First-principles data

- Al2Ta3C [P4_132, #213], (110) surface: r²SCAN (remark: on (110), with the saddle 0.76 eV below the gas) activation barrier E_a for dissociative adsorption of NH3(g) calculated with the r2SCAN functional 0.00 eV
- Sc4Sb3 [I-43d], (100) surface: r²SCAN (remark: on the second side of (100), with the saddle 0.59 eV below the gas) activation barrier E_a for dissociative adsorption of NH3(g) calculated with the r2SCAN functional 0.00 eV
- AlFe8TaZr2 [R3m, #160], (10-11) surface: r²SCAN (remark: on the Fe3Al side of (10−11), with the saddle 0.34 eV below the gas) activation barrier E_a for dissociative adsorption of NH3(g) calculated with the r2SCAN functional 0.00 eV
- cubic VSrO3, (100) surface: r²SCAN (remark: on the VO2 side of (100), with the saddle 0.34 eV below the gas) activation barrier E_a for dissociative adsorption of NH3(g) calculated with the r2SCAN functional 0.00 eV
- SmCoGe2 [Cmcm], (131) surface: r²SCAN (remark: on (131), with the saddle 0.15 eV below the gas) activation barrier E_a for dissociative adsorption of NH3(g) calculated with the r2SCAN functional 0.00 eV
- GdNiGa2 [Cmmm], (131) surface: r²SCAN (remark: on (131), with the saddle 0.06 eV below the gas) activation barrier E_a for dissociative adsorption of NH3(g) calculated with the r2SCAN functional 0.00 eV
- L11 CuNi, (01-12) surface: r²SCAN (remark: on (01−12), next to Ni) activation barrier E_a for dissociative adsorption of NH3(g) calculated with the r2SCAN functional 0.16 eV, DFT-r2SCAN reaction barrier for NH3 dissociation from the adsorbed molecular precursor 0.99 eV, E_TS(NH3 dissociation, r²SCAN) 0.16 eV
- Th5Ge4Se [Immm, #71], (010) surface: r²SCAN (remark: on (010), with the saddle 0.05 eV below the gas) activation barrier E_a for dissociative adsorption of NH3(g) calculated with the r2SCAN functional 0.00 eV
- Zr3NaN4 [Cmmm, #65], (021) surface: r²SCAN (remark: on (021), with the saddle 0.33 eV below the gas) activation barrier E_a for dissociative adsorption of NH3(g) calculated with the r2SCAN functional 0.00 eV
- SnLaO [P4/nmm, #129], (001) surface: r²SCAN (remark: on the La side of (001), next to La) activation barrier E_a for dissociative adsorption of NH3(g) calculated with the r2SCAN functional 0.15 eV, DFT-r2SCAN reaction barrier for NH3 dissociation from the adsorbed molecular precursor 0.92 eV, E_TS(NH3 dissociation, r²SCAN) 0.146 eV, DFT-r2SCAN energy of side-by-side NH3 dissociation products -2.02 eV
- Al4NiCa [Cmcm, #63], (010) surface: r²SCAN (remark: on (010), with the saddle 0.21 eV below the gas) activation barrier E_a for dissociative adsorption of NH3(g) calculated with the r2SCAN functional 0.00 eV
- InSc2Se [P6_3/mmc, #194], (10-10) surface: r²SCAN (remark: on (10−10), with the saddle 0.08 eV below the gas) activation barrier E_a for dissociative adsorption of NH3(g) calculated with the r2SCAN functional 0.00 eV
- Bi2CoSc6 [P-62m, #189], (10-10) surface: r²SCAN (remark: on (10−10), with the saddle 0.40 eV below the gas) activation barrier E_a for dissociative adsorption of NH3(g) calculated with the r2SCAN functional 0.00 eV
- MoNb2B2 [P4/mbm, #127], (201) surface: r²SCAN (remark: on (201), with the saddle 0.43 eV below the gas) activation barrier E_a for dissociative adsorption of NH3(g) calculated with the r2SCAN functional 0.00 eV
- Yb3Ge5 [P-62m, #189], (10-10) surface: r²SCAN (remark: on the YbGe side of (10−10), with the saddle 0.10 eV below the gas) activation barrier E_a for dissociative adsorption of NH3(g) calculated with the r2SCAN functional 0.00 eV
- CuAu-ordered AlInAs2 [P-4m2, #115], (112) surface: r²SCAN (remark: on (112), with the saddle 0.41 eV below the gas) activation barrier E_a for dissociative adsorption of NH3(g) calculated with the r2SCAN functional 0.00 eV
- half-Heusler BiCoHf, (110) surface: r²SCAN (remark: on (110), with the saddle 0.96 eV below the gas) activation barrier E_a for dissociative adsorption of NH3(g) calculated with the r2SCAN functional 0.00 eV
- MgCoGe2 [Cmcm], (001) surface: r²SCAN (remark: on (001), N next to Ge, H to Co) activation barrier E_a for dissociative adsorption of NH3(g) calculated with the r2SCAN functional 0.86 eV, DFT-r2SCAN reaction barrier for NH3 dissociation from the adsorbed molecular precursor 1.38 eV, E_TS(NH3 dissociation, r²SCAN) 0.864 eV, DFT-r2SCAN energy of side-by-side NH3 dissociation products -0.32 eV
- TiOF [P21/c], (100) surface: r²SCAN (remark: on (100), next to Ti) activation barrier E_a for dissociative adsorption of NH3(g) calculated with the r2SCAN functional 0.45 eV, DFT-r2SCAN reaction barrier for NH3 dissociation from the adsorbed molecular precursor 1.60 eV, E_TS(NH3 dissociation, r²SCAN) 0.454 eV, DFT-r2SCAN energy of side-by-side NH3 dissociation products -0.50 eV
- Al4InSb5 [Imm2, #44], (100) surface: r²SCAN (remark: on (100), with the saddle 0.09 eV below the gas) activation barrier E_a for dissociative adsorption of NH3(g) calculated with the r2SCAN functional 0.00 eV
- ZnZr5Sb3 [P6_3/mcm, #193], (10-10) surface: r²SCAN (remark: on (10−10), with the saddle 0.28 eV below the gas) activation barrier E_a for dissociative adsorption of NH3(g) calculated with the r2SCAN functional 0.00 eV
- Ti4C3 [Cmmm], (010) surface: r²SCAN (remark: on the Ti2C side of (010), with the saddle 0.34 eV below the gas) activation barrier E_a for dissociative adsorption of NH3(g) calculated with the r2SCAN functional 0.00 eV